Calculated properties

| crystal | symmetry | system | functional | result | experimental value |
|---|---|---|---|---|---|
| (112̄0)-oriented Sn₂CGe surface | R3m | d_slab = 3.9 Å | LDA | calculated energy gap 0.49 eV | - |
| NiCdSn₂ | - | (101̄0)-oriented film, ≈7-Å-thick layer with the outermost Sn substituted by Ge, indices in the ordered crystal's lattice basis | PBEsol | electron work function 4.34 eV | - |
| antimony trisulfide | C2/m | S-site As (3-fold site), substituted fraction x = 1/18 | PBE+D3(BJ) | calculated widest band gap in the vicinity of the Fermi level 0.551 eV; calculated ε(lowest unoccupied) − ε(highest occupied) 0.000 eV | undoped Sb2S3 (Pnma): band gap = 1.78 eV (direct) |
| calcite-type InBO3 | R-3c | neutral B vacancy, 40-atom cell | PBE | cell spin magnetic moment 3 μ_B; maximum site-projected spin moment 0.820 μ_B | - |
| (101)-oriented Y₂BiO₂ surface | I4/mmm | d_slab = 3.7 Å | MACE-MPA-0 (machine-learned potential) | surface energy γ 0.64 J/m² | - |
| ordered Mg₀.₄Cd₀.₆Te | Cm | neutral Mg self-interstitial, 30-atom supercell, elemental reference states | PBE | defect formation energy 1.33 eV | - |
| WSSe | P6̄m2 | W-site Nb (next to 6 S), substituted fraction x = 1/8 | PBE+D3(BJ) | substitution energy E_sub -0.99 eV | - |
| lithium nickel oxide | C2/m | - | PET-OMat-S (machine-learned potential) | average volume per atom 8.6 Å³ per atom | - |
| TiMoN | I41md | (110) surface, 4.4 Å film | r2SCAN | electronic density of states near the Fermi level (within about 0.2 eV) 0.885 states/eV per atom | - |
| CoFe | Cmmm | (010) surface, 16.0 Å film | PBEsol | electron work function 5.05 eV | - |
| (001)-oriented FeB-type manganese monoboride surface | - | d_slab = 6.2 Å | MACE-MPA-0 (machine-learned potential) | surface energy γ 2.98 J/m² | - |
| (101̄0)-oriented zirconium nitride surface | P6₃/mmc | d_slab = 8.2 Å | PBEsol | surface energy γ 1.75 J/m² | - |
| WMoS2Se2 | P3m1 | neutral Mo vacancy, 24-atom cell | rev-vdW-DF2 | average outward relaxation of the first-neighbor shell around the defect -0.034 Å; maximum displacement of a host atom from its unrelaxed position 0.114 Å | - |
| LaCo2B2 | I4/mmm | (100) surface, 3.6 Å film | PBEsol | electronic density of states near the Fermi level (within about 0.2 eV) 0.484 states/eV per atom | - |
| Cd₄SO₃ | Pm3̄m | - | LDA | compression modulus 144 GPa | - |
| (001)-oriented β-cobalt surface | - | d_slab = 10.4 Å | PBE | electron work function 4.64 eV | Co (fcc, Fm-3m): work function = 5 eV |